Calculated properties

tetragonal ordered HgTe0.5S0.5 [I-42d, tetragonal], temperature: 300 by a constant relaxation time in r2SCAN with spin-orbit coupling => Seebeck coefficient without doping at 300 K -75 μV/K